Calculated properties

We ran HSE on ordered Mg0.4Cd0.6Se [R-3m] (shear strain of +1.8% between the [1-100] and [11-20] directions) and found that its calculated bandgap energy is 1.08 eV.
We ran r²SCAN0 on BaRbSbCl6 [P312] and found that its volume is 37.2 Å³/atom.